First-principles data

[r²SCAN + SOC] K1 Li1 O3 Ti1 in Cmcm: r2SCAN-calculated gap including spin-orbit effects = 3.92 eV
[r²SCAN] Ag3 La2 Sn6 in Cmcm: n(Sn 5s) per atom summed over filled states = 1.5, band center ε_5s − EF of occupied Sn states = -7.32 eV, n(Sn 5p) per atom summed over filled states = 2.8, band center ε_5p − EF of occupied Sn states = -2.54 eV
[r²SCAN] Ga4 S7 Sn1 in Pmn2₁: electron band mass = 1.10 m0
[r²SCAN+rVV10] Cs3NaSb2 in C2/c: theoretical direct band gap = 0.99 eV, theoretical band gap including spin-orbit coupling = 0.62 eV
[r²SCAN] LaYPt4Sn2 in P-6m2: ΔEf = -1.0 eV/atom
[r²SCAN] Be2 Ce1 H8 K1 in R3̄m: net spin moment = 0.0 μ_B/atom
[r²SCAN+rVV10 shifted to the HSE06 gap] C₂₂H₂₂MnN₈O₆S₂ in P1̄: RI (long-wavelength limit) = 1.69, optical permittivity ε_opt = 2.85, 589 nm refractive index = 1.72, Δn(λ → ∞) = 0.114, refractive-index anisotropy at 589 nm = 0.130, Abbe no. = 30
[r²SCAN+U] Ce1 Cl4 Ra1 in C2/c: average atomic basin volume of radium from Bader analysis = 30.9 Å³, average atomic basin volume of cerium from Bader analysis = 21.7 Å³, average atomic basin volume of chlorine from Bader analysis = 32.1 Å³